Simulation summary

Formula; Theory; Remark; Reaction enthalpy at 298 K [kJ/mol]
vapor-phase ligand metathesis of WBr5 with Al(C2H5)3 giving W(C2H5)Br4 and Al(C2H5)2Br; PW6B95-D3(BJ)//ωB97X-D3(BJ); "not checked against measurements; strong spin-orbit coupling is left out"; -92.2